First-principles data

At the transition-state theory on r2SCAN+rVV10 level, the reaction Si-H* + Si(nPr)Cl3 → Si-Si(nPr)Cl2* + HCl (ligand exchange on a hydrogen-ended surface) on H-passivated Si(100)-(2×1), each dimer atom bonded to one H (1.18 nm² cell) (remark: not checked against measurements; another reaction may be faster) shows a lg(r/s⁻¹) per free surface site, gas → TS, 1 Torr, 100 °C of -20.3, a lg(r/s⁻¹) per free surface site, gas → TS, 1 Torr, 200 °C of -16.0, a lg(r/s⁻¹) per free surface site, gas → TS, 1 Torr, 300 °C of -13.1, a lg(r/s⁻¹) per free surface site, gas → TS, 1 Torr, 400 °C of -11.1, a base-10 logarithm of the rate constant (s⁻¹) at 100 °C, with the adsorbed state as the initial state of -11.8 and a base-10 logarithm of the rate constant (s⁻¹) at 200 °C, with the adsorbed state as the initial state of -6.7.